Computed values

formula, symmetry, case, theory, remark, result
Bi3InTe6, "Cm, monoclinic", "substitutional Sb impurity at the Te site (Sb_{Te}) (site 6 of 6), 1 in 18", rVV10, -, unit-cell parameter a 7.773 Å; unit cell dimension b 4.518 Å; unit cell dimension c 20.24 Å; average nearest-neighbor distance at the 3-coordinate dopant site 2.913 Å; relative change in mean atomic volume -0.034 %
(11-20)-oriented Ag3Al4 surface, "R-3m, rhombohedral", 4.4 Å film, PET-MAD-S 1.6 (machine-learned potential), "doubtful: the cells may differ in a second way, such as a distortion that only some of them made, so their differences needn't come from the stated change", specific surface energy 1.05 J/m^2
Fe13Ge3, "Pm-3m, cubic", -, DFT (r2SCAN), -, net magnetization 2.08 Bohr magnetons per atom
UCu2P2O10, "C2/m, monoclinic", "neutral P-on-Cu antisite (P_{Cu}), 30-atom cell", DFT (r2SCAN), doubtful, total magnetic moment per cell 0.378 μ_B; maximum site-projected spin moment 0.695 μ_B
(0001)-oriented CdSb2 surface, "P-3m1, trigonal", 11.0 Å film, DFT-PBEsol, -, electronic DOS in a window of about ±0.2 eV centered on the Fermi energy 0.738 states/eV per atom
ordered CdSiSb0.5P0.5As, "C2, monoclinic", -, hybrid DFT (HSE06), -, theoretical energy gap 1.34 eV
Zr4AlN3, "P6_3/mmc, hexagonal", -, N12, -, electronic DOS in a window of about ±0.4 eV centered on the Fermi energy 0.279 states/eV per atom
SrPd2Bi, "R-3m, rhombohedral", "substitutional P impurity at the Bi site (P_{Bi}), 1 in 8", MS1, doubtful, electronic DOS in a window of about ±0.4 eV centered on the Fermi energy 0.453 states/eV per atom
Ti6RhCu, "Fmmm, orthorhombic", -, vdW-DF3-opt1, -, electronic DOS in a window of about ±0.4 eV centered on the Fermi energy 1.056 states/eV per atom
Fe6IrGa, "R-3m, rhombohedral", "neutral vacant Ir site (Va_{Ir}), 32-atom cell, from the pure elements", mBEEF, doubtful: it includes the strain energy of another functional's geometry, defect formation enthalpy ΔH_f 2.50 eV
TiPt2S5Se, "P3m1, trigonal", -, DFT (LDA), -, theoretical HOMO-LUMO energy gap ΔE_HL 0.000 eV
Pt3Au2, -, "(0001)-oriented film, about 12 Å thick ({111} on the underlying cubic axes), with Ni for the outermost Pt", DFT-PBEsol, -, electronic DOS in a window of about ±0.2 eV centered on the Fermi energy 1.719 states/eV per atom; spin polarisation in the vicinity of the Fermi level -75.20 %; maximum site-projected spin moment 0.627 μ_B
ordered SrPb2Te1.5Se1.5, "C2/m, monoclinic", -, HISS, -, electron effective mass 0.24 m_0
TiPt5P, "P4/mmm, tetragonal", "substitutional Zr impurity at the Ti site (Zr_{Ti}), 1 in 4", DFT (r2SCAN), -, unit-cell parameter a 3.951 Å; unit cell dimension c 6.896 Å; average nearest-neighbor distance at the 12-coordinate dopant site 2.833 Å; relative change in mean atomic volume 1.181 %
BaIrP, Cmce, "(001) surface, 11.5 Å film", hybrid DFT (HSE06), -, E_vac − E_F 3.89 eV
AuGaS2, "R-3m, rhombohedral", -, SevenNet-0 (machine-learned potential), without LO-TO splitting, maximum zone-center phonon frequency (no LO-TO splitting) 364 cm^-1
AgCu2Al4, I4mm, "Mn substituting for Cu (next to 8 Al and 4 Cu), 1 in 10", DFT (r2SCAN), -, unit-cell parameter a 2.782 Å; unit cell dimension c 26.60 Å; average nearest-neighbor distance at the 12-coordinate dopant site 2.682 Å; relative change in mean atomic volume 0.265 %
Ti3Si5C8, Cm, "Ge substituting for Si (site 5 of 5), 1 in 10", DFT (r2SCAN), -, unit-cell parameter a 21.33 Å; unit cell dimension b 3.177 Å; unit cell dimension c 5.596 Å; average nearest-neighbor distance at the 4-coordinate dopant site 1.971 Å; relative change in mean atomic volume 1.029 %
ScNb2B6, "P6/mmm, hexagonal", -, hybrid DFT (HSE06), -, theoretical energy gap 0.00 eV
B2 RuAl, "Pm-3m, cubic", "substitutional Be impurity at the Ru site (Be_{Ru}), 1 in 16", hybrid DFT (HSE06), -, electronic DOS in a window of about ±0.4 eV centered on the Fermi energy 0.444 states/eV per atom
Ag2CuAl4, "Imm2, orthorhombic", -, DFT-PBEsol, -, Debye temperature from elastic constants 304.8 K
Mg2Ga2S5, P-3m1, "sheet, 1 layer", HISS, -, E_vac − E_CBM 3.39 eV
Mg3Cd3SSe5, "Cm, monoclinic", -, MS2, -, theoretical max. energy gap near E_F 1.972 eV; theoretical HOMO-LUMO energy gap ΔE_HL 1.972 eV
NiCo2Te4, "I4_1/amd, tetragonal", "neutral Ni self-interstitial (Ni_{i}), 28-atom cell", DFT-PBEsol, doubtful: it relaxed to a cell whose proportions differ from the given one's by over 8%, electronic DOS in a window of about ±0.4 eV centered on the Fermi energy 0.415 states/eV per atom
BaH5O3Cl, P4/nmm, "Lu substituting for Ba, 1 in 4", rVV10, -, ΔE_sub 3.23 eV
NbVMo6, "Amm2, orthorhombic", "substitutional Zr impurity at the Nb site (Zr_{Nb}), 1 in 4", OFR2, -, electronic DOS in a window of about ±0.4 eV centered on the Fermi energy 0.554 states/eV per atom
(001)-oriented Mg2GeO4 surface, "Fddd, orthorhombic", 10.8 Å film, DFT (r2SCAN), -, E_vac − E_CBM 3.41 eV
Y4Co4InGa, P4/m, -, hybrid DFT (HSE06), doubtful: it relaxed to a cell whose proportions differ from the given one's by over 8%, polycrystalline longitudinal sound velocity 4.410 km/s; polycrystalline transverse sound velocity 2.608 km/s; Debye temperature from elastic constants 312.1 K
Ca2Ir2Al3, "C2/m, monoclinic", -, DFT (LDA), -, electronic DOS in a window of about ±0.4 eV centered on the Fermi energy 0.479 states/eV per atom
RhCu2Zn5, "C2/m, monoclinic", "neutral vacant Rh site (Va_{Rh}), 32-atom cell, from the pure elements", hybrid DFT (HSE06), doubtful: it includes the strain energy of another functional's geometry, defect formation enthalpy ΔH_f 1.95 eV
Ni2CuTe4S2, "Cm, monoclinic", -, HSE06+D3(BJ), -, electronic DOS in a window of about ±0.4 eV centered on the Fermi energy 0.395 states/eV per atom
(110)-oriented Cu2HgGeS2Se2 surface, "Fmm2, orthorhombic", 5.6 Å film, HSE12, -, valence band maximum below the vacuum level 6.66 eV